Computed values

According to HSE06, SrCaF4 [P4/mmm] (-3% biaxial strain in the (001) plane, other dimensions held) has an electron band mass of 0.58 m_e. According to HSE06, Li9BiSb2 [Immm] (-0.75% biaxial strain parallel to (001)) (remark: doubtful) has an electron band mass of 0.33 m_e. At the PBEsol level, Bi3SbO2S4 [Cm] (at p = 6 GPa) shows an electron band mass of 0.23 m_e. According to TM, NiO [R-3m] (-0.75% [1-100] uniaxial strain) (remark: doubtful) has an electron band mass of 0.98 m_e.